DFT results

PBEsol gives Cd(Tl) in monoclinic TlTe (C2/c, monoclinic) (1 out of 16) (remark: doubtful) a density of electronic states g(E) within roughly 0.4 eV on either side of the Fermi level of 0.211 states/eV per atom.

r2SCAN predicts that hexagonal HfZrCGe (P-6m2, hexagonal) has a density of electronic states g(E) within roughly 0.4 eV on either side of the Fermi level of 0.356 states/eV per atom.

PBEsol predicts that orthorhombic Ni2Pt2AlSi7 (Fmm2, orthorhombic) has a density of electronic states g(E) within roughly 0.4 eV on either side of the Fermi level of 0.211 states/eV per atom.

r2SCAN gives orthorhombic Zr4Cu6AlGa (Fmm2, orthorhombic) a density of electronic states g(E) within roughly 0.4 eV on either side of the Fermi level of 0.606 states/eV per atom and an E_mix (ref. Zr2Cu3Ga and Zr2Cu3Al, both Fmmm) of 0.952 meV atom⁻¹.

HSE12s gives trigonal Y3IrPd2Al3 (P31m, trigonal) a density of electronic states g(E) within roughly 0.4 eV on either side of the Fermi level of 0.560 states/eV per atom.

r2SCAN predicts that Au(Ge) in trigonal NbGe2 (P3212, trigonal) (1 out of 18) has a density of electronic states g(E) within roughly 0.4 eV on either side of the Fermi level of 0.323 states/eV per atom.

LDA gives hexagonal MgHf2C (P63/mmc, hexagonal) a density of electronic states g(E) within roughly 0.4 eV on either side of the Fermi level of 0.663 states/eV per atom.

HSE06 predicts that orthorhombic La3Zn2Sn2 (Immm, orthorhombic) has a density of electronic states g(E) within roughly 0.4 eV on either side of the Fermi level of 0.647 states/eV per atom.

PBEsol gives Sb substituting for As in Sr2Mn3As2O2 (C2/m) (1 in 8) a density of electronic states g(E) within roughly 0.4 eV on either side of the Fermi level of 0.497 states/eV per atom, an electron spin polarization in an energy window around EF of -21.33 %, a total magnetic moment per cell of 28.93 μ_B and a largest atomic spin magnetic moment of 3.343 μ_B.

HSE06 predicts that W(Bi) in hexagonal Sc5Bi3S (P63/mcm, hexagonal) (16.7% W doping) has a density of electronic states g(E) within roughly 0.4 eV on either side of the Fermi level of 0.417 states/eV per atom.

vdW-DF3-opt1 gives monoclinic Ge2Sn3C3 (Pm, monoclinic) a density of electronic states g(E) within roughly 0.4 eV on either side of the Fermi level of 0.089 states/eV per atom.

SCAN+rVV10 predicts that cubic RhZnSn (F-43m, cubic) has a density of electronic states g(E) within roughly 0.4 eV on either side of the Fermi level of 0.439 states/eV per atom.

r2SCAN+SOC predicts that Sn substituting for Ta in L12 TaRh3 (Pm-3m) (1 in 8) has a density of electronic states g(E) within roughly 0.4 eV on either side of the Fermi level of 0.605 states/eV per atom.

PBEsol predicts that B(P) in tetragonal SrScP (P4/nmm, tetragonal) (1 out of 8) has a density of electronic states g(E) within roughly 0.4 eV on either side of the Fermi level of 0.834 states/eV per atom.

LDA predicts that Cu(Al) in Ta2AlC MAX phase (1 out of 8) has a density of electronic states g(E) within roughly 0.4 eV on either side of the Fermi level of 0.353 states/eV per atom.

PBEsol predicts that a neutral Ru vacancy in CeRu2P2 (I4/mmm) (25-atom cell) (remark: doubtful) has a density of electronic states g(E) within roughly 0.4 eV on either side of the Fermi level of 1.460 states/eV per atom.

r2SCAN+rVV10 gives cubic TaRhCu4 (F-43m, cubic) a density of electronic states g(E) within roughly 0.4 eV on either side of the Fermi level of 0.381 states/eV per atom.

r2SCAN+D3(BJ) predicts that Ga(Cu) in orthorhombic Sr2CuO3 (Immm, orthorhombic) (1 out of 5) (remark: doubtful: the average over energy may be far from the value at the Fermi level itself, and can even change the other way) has a density of electronic states g(E) within roughly 0.4 eV on either side of the Fermi level of 0.139 states/eV per atom.

LDA predicts that orthorhombic FeCuGe4 (Fmmm, orthorhombic) has a density of electronic states g(E) within roughly 0.4 eV on either side of the Fermi level of 0.390 states/eV per atom.

MS1 gives Rh(Al) (site 2 of 2) in D022 VAl3 (I4/mmm, tetragonal) (1 out of 27) a density of electronic states g(E) within roughly 0.4 eV on either side of the Fermi level of 0.472 states/eV per atom.

r2SCAN gives neutral Ni(Ca) in orthorhombic CaLaNi4In2 (Pmm2, orthorhombic) (32-atom host supercell) a density of electronic states g(E) within roughly 0.4 eV on either side of the Fermi level of 0.759 states/eV per atom.

r2SCAN predicts that Mn substituting for Au in A15 Ta3Au (Pm-3n) (1 in 8) has a density of electronic states g(E) within roughly 0.4 eV on either side of the Fermi level of 0.975 states/eV per atom.

r2SCAN gives Ge substituting for Sn in SrAuZn2Sn (I4mm) (20% Ge) a density of electronic states g(E) within roughly 0.4 eV on either side of the Fermi level of 0.324 states/eV per atom.

HSE06 predicts that neutral Sb(Se) in monoclinic Sc6Sb3AsSe2 (C2/m, monoclinic) (36-atom host supercell) has a density of electronic states g(E) within roughly 0.4 eV on either side of the Fermi level of 0.272 states/eV per atom.

r2SCAN+SOC gives Si substituting for Ti in delta′-Ti2N (I41/amd) (1 in 20) a density of electronic states g(E) within roughly 0.4 eV on either side of the Fermi level of 0.470 states/eV per atom.

LDA gives orthorhombic Sc4AsSe3 (Cmmm, orthorhombic) a density of electronic states g(E) within roughly 0.4 eV on either side of the Fermi level of 0.540 states/eV per atom.

PBEsol gives Ga(Al) (5-fold site) in tetragonal LaAl3Si (I4mm, tetragonal) (1 out of 15) a density of electronic states g(E) within roughly 0.4 eV on either side of the Fermi level of 0.449 states/eV per atom.

r2SCAN+SOC gives neutral Zn(Ir) (next to 12 Ir) in cubic Ir7Zn (Fm-3m, cubic) (32-atom host supercell) a density of electronic states g(E) within roughly 0.4 eV on either side of the Fermi level of 0.788 states/eV per atom.

BLYP gives orthorhombic RhPtPdSn (Pmmm, orthorhombic) a density of electronic states g(E) within roughly 0.4 eV on either side of the Fermi level of 0.798 states/eV per atom.

r2SCAN+rVV10 predicts that As(P) (6-fold site) in hexagonal HfCr6P4 (P-6m2, hexagonal) (1 out of 12) has a density of electronic states g(E) within roughly 0.4 eV on either side of the Fermi level of 0.552 states/eV per atom, an electron spin polarization in an energy window around EF of 0.46 %, a total magnetic moment per cell of 32.44 μ_B and a largest atomic spin magnetic moment of 2.162 μ_B.

optPBE-vdW gives neutral La(i) in tetragonal La3SnO2 (I4/mmm, tetragonal) (30-atom host supercell) a density of electronic states g(E) within roughly 0.4 eV on either side of the Fermi level of 0.497 states/eV per atom.

r2SCAN predicts that neutral V(Si) (site 3 of 3) in monoclinic Si3CSn2 (Cm, monoclinic) (36-atom host supercell) has a density of electronic states g(E) within roughly 0.4 eV on either side of the Fermi level of 0.190 states/eV per atom.